First-principles data

Task: estimate the r2SCAN+rVV10 result for a single nickel atom on the (111) face of iridium (remark: functionals disagree on its spin).
Answer: shortest distance to an Ir atom at the most stable adsorption site 2.43 Å, adatom z coordinate at its ground-state site, with the clean surface's topmost atom at z = 0 1.84 Å, Bader partial charge at the energetically preferred site 0.35 e, absolute Hirshfeld spin moment of the adatom at its most stable site 1.02 Bohr magnetons and relative energy of the hcp site with respect to the fcc site -0.011 eV